compound, system, theory, remark, result
W at the coincidence interface of Ru(0001) with β-Si3N4(0001), "one solute atom per 1.58 nm², matched at 25:3 surface cells, rotated by 30°, Si3N4 strained by 2.6% and 2.6%", r2SCAN meta-GGA, "not checked against measurements; an idealized interface, with no sites tried inside the Si3N4; may not be fully relaxed", free-surface segregation energy of a solute from a substitutional site in bulk Ru to the Ru fracture surface (negative if bound) -0.46 eV
Sn at the hcp Ru Σ7 (21-30)[0001] symmetric tilt GB, one solute atom per 0.61 nm², r2SCAN meta-GGA, not checked against measurements; the host has moments that may be an artifact, "surface segregation energy from a substitutional site in bulk Ru, solute at its most stable site on either fracture surface (negative if bound) -2.92 eV"